Simulation summary

BiNbO4 in Cmc21, -1% uniaxial strain along [010]; PET-OMat-S (machine-learned potential); ΔE vs. the undeformed cell: 0.373 meV atom⁻¹; axial stress under uniaxial loading (tensile positive): -0.804 GPa
SnGeSi4N8 in Pm, -1% uniaxial strain along [100]; PBEsol; ΔE vs. the undeformed cell: 0.726 meV atom⁻¹; axial stress under uniaxial loading (tensile positive): -1.851 GPa
rhombohedral ordered Cd0.5Zn0.5Te in #160, -3% biaxial strain in the (0001) plane; PET-OMat-S (machine-learned potential); ΔE vs. the undeformed cell: 14.41 meV atom⁻¹; mean in-plane stress σ∥ (positive = tensile): -2.407 GPa
orthorhombic ordered Hg0.75Zn0.25S0.5Se0.5 in #35, -3% uniaxial strain along [100]; r²SCAN; ΔE vs. the undeformed cell: 3.579 meV atom⁻¹; axial stress under uniaxial loading (tensile positive): -1.442 GPa
TaTiIr10 in Pmmm, +2% biaxial strain in the (001) plane, other dimensions held; PET-OMat-S (machine-learned potential); ΔE vs. the undeformed cell: 25.03 meV atom⁻¹; mean in-plane stress σ∥ (positive = tensile): 12.85 GPa
rhombohedral Sn2Ge2Si3 in #160, -1.6% biaxial strain in the (0001) plane; r²SCAN; ΔE vs. the undeformed cell: 6.877 meV atom⁻¹; mean in-plane stress σ∥ (positive = tensile): -2.739 GPa
Fe2WCSn in P4/mmm, -2% biaxial strain in the (001) plane; PET-OMat-S (machine-learned potential); ΔE vs. the undeformed cell: 11.49 meV atom⁻¹; mean in-plane stress σ∥ (positive = tensile): -7.023 GPa
orthorhombic NbV2P in #63, -3% biaxial strain in the (001) plane; r²SCAN (remark: doubtful); ΔE vs. the undeformed cell: 32.75 meV atom⁻¹
monoclinic NiAg2CuO4 in #10, -1% biaxial strain in the (001) plane; PBEsol (remark: doubtful); ΔE vs. the undeformed cell: 1.959 meV atom⁻¹; mean in-plane stress σ∥ (positive = tensile): -2.442 GPa
kyanite (Al2SiO5), -3.6% biaxial strain in the (100) plane; r²SCAN (remark: doubtful: two programs disagree under PBEsol); ΔE vs. the undeformed cell: 35.71 meV atom⁻¹
tetragonal Pt2Cu3Al5 in #123, +3.6% uniaxial strain along [110]; MACE-MPA-0 (machine-learned potential); ΔE vs. the undeformed cell: 5.464 meV atom⁻¹; axial stress under uniaxial loading (tensile positive): 3.427 GPa
trigonal SrNiSO6 in #149, -0.5% biaxial strain in the (0001) plane; PET-OMAD-S (machine-learned potential); ΔE vs. the undeformed cell: 0.529 meV atom⁻¹; mean in-plane stress σ∥ (positive = tensile): -1.425 GPa
Ba2BiTaO6 in C2/m, -0.75% uniaxial strain along [001]; LDA; ΔE vs. the undeformed cell: 0.473 meV atom⁻¹; axial stress under uniaxial loading (tensile positive): -1.349 GPa
tetragonal SiGe4C3 in #121, +1.5% biaxial strain in the (100) plane; SCAN+rVV10; ΔE vs. the undeformed cell: 5.598 meV atom⁻¹; mean in-plane stress σ∥ (positive = tensile): 4.130 GPa
monoclinic PtCo2CuRuAl5 in #8, +1.5% uniaxial strain along [010]; SevenNet-l3i5 (machine-learned potential); ΔE vs. the undeformed cell: 1.445 meV atom⁻¹; axial stress under uniaxial loading (tensile positive): 2.202 GPa
rhombohedral ordered Cd0.4Hg0.6S in #160, -2.4% uniaxial strain along [1-100]; SOGGA; ΔE vs. the undeformed cell: 2.067 meV atom⁻¹; axial stress under uniaxial loading (tensile positive): -1.036 GPa